DFT results

(001)-oriented Mn<sub>2</sub>Zn<sub>5</sub> surface (C2/c), 10.2 Å thick; HSE (remark: not the ground state; doubtful: it includes the strain energy of another functional's geometry); specific surface energy: 1.21 J/m²